r2SCAN on r2SCAN+rVV10 geometries predicts that a surface O atom (bonded to 4 Hf; 2.5 Å below the surface's top heavy atom; one of 8 alike) of fluorinated m-HfO₂(001) with 7.6 bridging F/nm² (remark: one of several forms of this termination; the surface is metastable, as it has a lower form) has a Q_Bader of O (ground state) of -1.34 e, a final-state partial charge on O from Bader analysis, including the charge of the core hole of -0.82 e and a range of initial-state O 1s core-level shifts among like atoms (max − min) of 0.16 eV.
r2SCAN meta-GGA gives the Mg–F complex (Mg_{Si}–F_{O}) in alpha-quartz SiO₂ [P3₂21, No. 154] (charge -1) an O Bader charge (one atom, 4.6 Å from the defect center) of -1.62 e.
r2SCAN on r2SCAN+rVV10 geometries predicts that a surface O atom (bonded to 3 Al; accepting an H bond from O; 2.9 Å below the adsorbate-free surface's top heavy atom) beside intact adsorbed SiH2I2 on amorphous Al2O3 with 7.2 OH per nm² (coverage 0.90 per nm²) (remark: one small patch, and a learned potential made the glass; the surface is metastable, as it has a lower form; partly dissociated, with a bond stretched by over 18%; a bond of the surface opens) has a Q_Bader of O (ground state) of -1.63 e and a final-state partial charge on O from Bader analysis, including the charge of the core hole of -0.94 e.
r2SCAN on r2SCAN+rVV10 geometries gives a surface O atom (bonded to H, Ga and In; level with the adsorbate-free surface's top heavy atom) beside reacted HCOOH (split into CHO2 (on In and Zn) and H (on O)) on bare amorphous InGaZnO4 (coverage 0.86 per nm²) (remark: one small patch, and a learned potential made the glass; other products may be lower) a Q_Bader of O (ground state) of -1.24 e and a final-state partial charge on O from Bader analysis, including the charge of the core hole of -0.84 e.
r2SCAN on r2SCAN+rVV10 geometries predicts that an O atom (bonded to S, and to Ir of the surface; one of 2 alike) of intact adsorbed SO2 on Ir(111) slab with a p(2×2) array of O adatoms in threefold fcc positions (¼ monolayer) (coverage 0.98 per nm²) (remark: a bond of the surface opens) has a Q_Bader of O (ground state) of -1.17 e, a final-state partial charge on O from Bader analysis, including the charge of the core hole of -0.75 e and an increase in the adsorbate's Bader electron population with the core hole (an overestimate of the charge transfer) of 0.59.
r2SCAN on r2SCAN+rVV10 geometries predicts that an O atom (in CHO; bonded to C, and to Si of the surface) of reacted HCOOH (split into OH (on Si) and CHO (on Co and Si)) on bare CoSi2(111), ending in a Si-Co-Si trilayer (coverage 0.91 per nm²) (remark: other products may be lower) has a Q_Bader of O (ground state) of -1.31 e, a final-state partial charge on O from Bader analysis, including the charge of the core hole of -0.83 e and an increase in the adsorbate's Bader electron population with the core hole (an overestimate of the charge transfer) of 0.75.